Calculated properties

| Compound | Functional | Remark | Reaction energy relative to isolated adsorbed species, without coadsorbate interactions [eV] |
|---|---|---|---|
| the reaction MoN(PF3)3* → MoN(PF3)2* + PF3* on Mo/N-terminated β-Mo2N(001) | optB88-vdW//rev-vdW-DF2 | this method puts whole depositions too far uphill; the program warned about an electronic state | -0.09 |